{"compound": "gas-phase electron-impact dissociative ionization Mo(CO)3(NH3) + e⁻ → NH3⁺ + Mo(CO)3 + 2e⁻", "method": "PBE0-D3(BJ)//ωB97X-D3(BJ)", "remark": "not checked against measurements", "reaction threshold energy from thermochemistry at 0 K [eV]": 11.31}
{"compound": "gas-phase dissociative electron attachment e⁻ + ZrH(NHMe)3 → ZrH(NHMe)2⁻ + NHMe", "method": "PBE0-D3(BJ)//ωB97X-D3(BJ)", "remark": "not checked against measurements", "reaction threshold energy from thermochemistry at 0 K [eV]": 3.80}